| compound | case | functional | remark | segregation energy from an interstitial site in bulk Si (negative if bound) [eV] |
|---|---|---|---|---|
| interstitial As at the Σ13 (510)[001] symmetric tilt grain boundary in diamond-cubic Si | most stable interstitial site, charge 0, one solute atom per 1.51 nm² | r²SCAN | not checked against measurements | -2.24 |